Compound; Symmetry; Case; Method; Remark; Result
stannite SnCdCu2Te4; -; Cr-for-Cu substitution (Cr_Cu), 1 in every 8 substituted; TASK; -; calculated HOMO-LUMO energy gap ΔEHL 0.030 eV
orthorhombic NiNbTa; Fddd, orthorhombic; (100) surface plane, thickness t = 6.3 Å; DFT (PBEsol); -; γ_surf 2.7 J m-2
monoclinic Co8FeWVTi; Cm, monoclinic; -; DFT (r2SCAN); doubtful: it includes the strain energy of another functional's geometry; formation energy 0.0 eV per atom
CrMn2Pt; P4/mmm; -; PET-OMat-S (machine-learned potential); -; "Voigt–Reuss–Hill shear modulus 106.3 GPa; aggregate Young's modulus Y (VRH) 246.2 GPa; elastic stiffness c11 218.0 GPa; elastic stiffness c12 38.74 GPa; elastic stiffness c13 82.44 GPa; elastic stiffness c33 247.6 GPa"
tetragonal BaCuSF (barium copper sulfide fluoride); P4/nmm, tetragonal; -; DFT (r2SCAN); -; V/N 19 Å^3/atom
InVO4 (indium orthovanadate); -; thin (001)-oriented layer, ~7 Å thick; mTASK; -; IP 6.4 eV
monoclinic Zn8Ni4Y; C2/m, monoclinic; Pt-for-Ni substitution (Pt_Ni), 1 in every 8 substituted; r2SCAN+rVV10; -; DOS within ~0.4 eV of EF 0.476 states/eV per atom
rhombohedral BiCoLa3; R-3m, rhombohedral; Al-for-Co substitution (Al_Co), 1 in every 7 substituted; hybrid DFT (HSE06); -; substitutional energy 1.3 eV
rhombohedral Ge2Si5C5Sn2; R3m, rhombohedral; In-for-Ge substitution (In_Ge) (site 2 of 2), 1 in every 6 substituted; DFT (r2SCAN); -; DOS within ~0.4 eV of EF 0.152 states/eV per atom
monoclinic Al2FeLiO6; C2/m, monoclinic; -; hybrid DFT (HSE06); not the ground state; min. internuclear distance 1.841 Å
hexagonal Ga3Zr5O; P63/mcm, hexagonal; Hf-for-Zr substitution (Hf_Zr) (17-fold site), 1 in every 20 substituted; SOGGA; -; DOS within ~0.4 eV of EF 0.617 states/eV per atom
monoclinic AlGaIn2S6; C2/c, monoclinic; -; DFT (PBEsol); -; formation energy -0.7 eV per atom